{"formula": "tetragonal InGa2ZnBa", "sg": "I-4m2, no. 119", "xc": "PBEsol", "mean density of states in a window of roughly ±0.2 eV centred on EF [states/eV per atom]": 0.311}
{"formula": "orthorhombic CuCoRuTi", "sg": "Pmmm, no. 47", "xc": "mBEEF", "mean density of states in a window of roughly ±0.2 eV centred on EF [states/eV per atom]": 0.491, "average band velocity magnitude at EF [10⁵ m/s]": 4.343, "spin polarization around the Fermi energy [%]": -42.53, "highest spin moment of any atom [μ_B]": 1.585}